Calculated properties

[SOGGA] NbSn2S6 [C2/m], atomically thin sheet, 1-layer-thick film: electron work function = 5.60 eV
[r²SCAN+SOC] Hf2Pd3Ag [P4mm], (110) surface, 9.7 Å film: electron work function = 4.31 eV
[rev-vdW-DF2] SrPtSb [P-6m2], (11-20) facet, 9.0 Å slab: electron work function = 3.93 eV
[r2SCAN] MgPd3P [P21/m], (010) facet, 7.8 Å slab: electron work function = 4.53 eV
[HSE06+D3(BJ)] HfSbSe4 [C2/m], sheet, 4 layers (remark: doubtful): electron work function = 5.77 eV
[r²SCAN+rVV10] MnRhNiGa [F-43m], (110) surface, 6.2 Å film: electron work function = 4.63 eV
[HSE06] Y5RuAg4, (101)-oriented film, approximately 10 Å thick, indexed in the unit cell of the ordered structure: electron work function = 3.43 eV
[PBEsol] Pt5Cu7 [C2/m], (010) facet, 8.1 Å slab: electron work function = 4.84 eV
[HSE06] Y3ScIn4, (110) film, about 10 Å thick, with Zn for the outermost In: electron work function = 3.52 eV
[HSE06+D3(BJ)] BiTeSe4 [P2/m], sheet, 4 layers: electron work function = 5.93 eV
[v2-sregTM] BeSnSb2 [I-42d], (110) surface, 6.4 Å film: electron work function = 4.80 eV
[HSE06] Ni2AuZn, (100)-oriented film, approximately 8 Å thick, indexed in the unit cell of the ordered structure (remark: doubtful: the cells may be in different spin or electronic states, so their differences needn't come from the stated change): electron work function = 4.90 eV
[r²SCAN+D3(BJ)] VO (vanadium monoxide) [P4/nmm], (100) facet, 9.8 Å slab: electron work function = 3.15 eV
[r2SCAN] Ba3Cu2O6 [I4/mmm], (101) facet, 11.5 Å slab: electron work function = 4.58 eV
[r2SCAN] Nb4V2Mo3 [P-3m1], (10-10) facet, 11.6 Å slab: electron work function = 3.86 eV
[r2SCAN] Ti2NiAl3 [P63/mmc], (10-10) facet, 13.2 Å slab (remark: doubtful): electron work function = 4.04 eV